PBEsol predicts that LaAu2ZnGa2(11-20) (P-3m1) (8.8 Å thick) has a vacuum work function of 4.0 eV.
HSE06 gives CuInSn(110) (F-43m) (13.4 Å thick) a vacuum work function of 4.3 eV.
rMGGAC gives half-Heusler MgPdSb(110) (11.1 Å thick) a vacuum work function of 4.3 eV.
BEEF-vdW predicts that the (010) surface of Au3In5Sb (Imm2) (7.0 Å film) has a vacuum work function of 4.1 eV.
BEEF-vdW predicts that CeSi2(110) (I41/amd) (7.1 Å thick) has a vacuum work function of 3.9 eV.
HSE12s gives Sc3Pt4In(10-10) (R-3m) (4.0 Å thick) a vacuum work function of 3.5 eV.
rVV10 predicts that a two-dimensional crystal of TaS5 (P21/m) (1-layer) (remark: doubtful) has a vacuum work function of 5.0 eV.
r2SCAN gives CeCu2Si2(100) (I4/mmm) (6.0 Å thick) a vacuum work function of 4.0 eV.
LDA predicts that AgCu7(110) (P4/mmm) (5.5 Å thick) has a vacuum work function of 4.8 eV.
HSE06 predicts that CoPt4Ni(110) (P4/mmm) (5.7 Å thick) (remark: doubtful) has a vacuum work function of 5.2 eV.
r2SCAN gives Mg2Pd3Sn(10-10) (P-3m1) (7.8 Å thick) a vacuum work function of 3.8 eV.
LDA predicts that a (001) film of Au2Ag3Zn6 (about 10 Å thick (on the ordered crystal's own axes), with Hg for the outermost Au) has a vacuum work function of 4.7 eV.
HSE06 predicts that Nb2W5(0001) (R-3m) (19.3 Å thick) has a vacuum work function of 4.3 eV.
PBEsol predicts that the (010) surface of AuSn3Sb (P21/c) (6.7 Å film) has a vacuum work function of 4.2 eV.
r2SCAN predicts that PdAg4Sn(010) (C2/m) (4.3 Å thick) has a vacuum work function of 4.3 eV.
LDA gives VW2GeSi5(110) (I4mm) (9.0 Å thick) a vacuum work function of 4.4 eV.